Crystal & System & Theory & Remark & Result \\
\hline
added boron atom in amorphous Ti$_{42}$Si$_{8}$N$_{50}$ & in one cell, at the highest saddle of the easiest endless path, with nearby atoms N 1.50, N 1.52, Ti 2.13, Ti 2.13, Ti 2.27, Ti 2.34, Ti 2.47, Ti 2.65 Å away & DFT-r2SCAN & a learned potential made the glass; no mode is imaginary here, as the unstable one also moves the host & B vibrational frequency (frozen host, lowest of three modes) 552 cm^-1; B vibrational frequency (host atoms fixed, middle of three modes) 696 cm^-1; highest of the three normal-mode frequencies of boron in a rigid host 894 cm^-1 \\
B_ad on the (100) face of Rh & 1.7 B atoms/nm², most stable site & rev-vdW-DF2 & - & B vibrational frequency (lowest of three modes, frozen lattice) 308 cm^-1; middle of the three vibrational frequencies of B (host atoms fixed) 573 cm^-1; highest of the three B normal-mode frequencies in a rigid host 574 cm^-1 \\